Computed values

We ran HSE06 on r2SCAN+rVV10 geometries on a vacuum-separated HfO2 (110) slab containing 4 cation layers and constructed from the monoclinic structure (space group P21/c) (adsorbate-free) (remark: not checked against measurements) and found that its surface energy (mean of both faces) is 1.44 J/m², its energy relative to the bulk monoclinic (P21/c) phase is 851.5 meV per cation and its magnitude of the difference between its faces' vacuum levels is 0.00 eV. We ran one-shot HSE06 on r2SCAN+rVV10 orbitals and geometries on a substrate-free Hf0.5Zr0.5O2 film 5 cation layers thick, cut parallel to the (101) plane of the tetragonal P42/nmc crystal (Miller indices referred to a 3.6 × 3.6 × 5.2 Å cell, alternating Hf and Zr planes, clean surface) (remark: not checked against measurements) and found that its surface energy (mean of both faces) is 1.18 J/m², its energy relative to the bulk monoclinic (P21/c) phase is 457.9 meV per cation and its energy of the crystal that it was cut from relative to the bulk monoclinic (P21/c) phase is 125.9 meV per cation. We ran r2SCAN+rVV10 on a free-standing (-111) film of 5 cation layers cut from monoclinic (P21/c) ZrO2 (with 4 × (O replaced by 2 F) on each face per 44 Å² cell) (remark: not checked against measurements) and found that its surface energy (mean of both faces, relative to the crystal and free HF and H2O at 0 K) is -1.14 J/m², its energy relative to the bulk monoclinic (P21/c) phase and free HF and H2O at 0 K is -315.6 meV per cation, its energy change from the bare film (per O replaced by 2 F, taking up HF and giving off H2O, negative if favorable) is -1.733 eV, its magnitude of the difference between its faces' vacuum levels is 0.00 eV and its change in ionisation energy from the bare film (from the bulk band edge, mean of both faces) is 2.60 eV.